DFT results

| formula | case | functional | remark | result |
|---|---|---|---|---|
| corundum (Al2O3) | Hf at the Al position paired with F at the O position (HfAl–FO), minimum-energy configuration at every charge state | HSE06 | the supercell may bias an open shell's anisotropy; its two charges lie on unlike sites or axes; a charge isn't stable at this strain; not checked against measurements | thermodynamic transition level ε(0/-1) relative to the valence band maximum under -2% biaxial strain in the (001) plane 6.365 eV |
| monoclinic HfO2 | F interstitial defect paired with Ba at the Hf position (F_i–Ba_Hf), minimum-energy configuration at every charge state | HSE06 | it may have changed its form; not checked against measurements | thermodynamic transition level ε(-1/-3) relative to the valence band maximum under -2% biaxial strain in the (001) plane 2.114 eV |